Calculations on a free-standing 2D crystal of indium monotelluride with GGA-PBE yield an electron affinity (EA) of 4.03 eV.

With RPBE, we obtain for a free-standing 2D crystal of HfSeTe an electron affinity (EA) of 4.61 eV.

With GGA-PBE, we obtain for a sheet of HfZrSe4 (+1.5% uniaxial strain along a shortest lattice vector) an electron affinity (EA) of 5.15 eV.

Calculations on a free-standing 2D crystal of HfTiS₂Se₂ (uniaxial strain εxx = +1.5%, x ∥ shortest lattice vector) with SCAN yield an electron affinity (EA) of 5.43 eV.

With PBE0@PBE, we obtain for a free-standing 2D crystal of In₃Al₂GaSe₆ (under an in-plane biaxial strain of +2.25%) (remark: doubtful) an electron affinity (EA) of 3.94 eV.

With GGA-PBEsol, we obtain for a sheet of SnSiCS (remark: doubtful) an electron affinity (EA) of 3.58 eV.

Calculations on a free-standing 2D crystal of GaAlTe₂ (under an in-plane biaxial strain of -0.8%) with PBE+D3(BJ) (remark: doubtful) yield an electron affinity (EA) of 3.50 eV.

With rev-vdW-DF2, we obtain for a sheet of WSeTe (remark: doubtful) an electron affinity (EA) of 4.03 eV.

With r2SCAN meta-GGA, we obtain for a free-standing 2D crystal of CaSn₃O₄ (under an in-plane biaxial strain of +2%) (remark: doubtful) an electron affinity (EA) of 2.99 eV.

With HSE06@PBE, we obtain for a free-standing 2D crystal of LiBiCl₄ (under an in-plane biaxial strain of -0.75%) an electron affinity (EA) of 4.34 eV.

With GGA-PBEsol, we obtain for a free-standing 2D crystal of BiSbSeTe₂ (under an in-plane biaxial strain of +3%) (remark: doubtful) an electron affinity (EA) of 5.00 eV.

With PBE0@PBE, we obtain for a sheet of WMoS3Se (remark: doubtful) an electron affinity (EA) of 3.58 eV.

Calculations on a free-standing 2D crystal of antimony trisulfide with LAK yield an electron affinity (EA) of 3.84 eV.

With HSE06@PBE, we obtain for a sheet of As4P3Br3 (-1.2% uniaxial strain along a shortest lattice vector) (remark: doubtful) an electron affinity (EA) of 4.16 eV.

Calculations on a free-standing 2D crystal of rubidium fluoride with GGA-PBEsol yield an electron affinity (EA) of 0.76 eV.

Calculations on a free-standing 2D crystal of Al₄Te₂SeS with HSE06@PBE (remark: doubtful) yield an electron affinity (EA) of 3.44 eV.